Computed values

DFT (r2SCAN) predicts that rubidium lanthanum technetium oxide (RbLaTc<sub>2</sub>O<sub>6</sub>) (Fm-3m, #225) has an E<sub>form</sub> of -2.22 eV per atom. DFT (PBE) predicts that lithium neodymium arsenide (LiNdAs<sub>2</sub>) (P4/nmm, #129) has an E<sub>form</sub> of -1.01 eV per atom.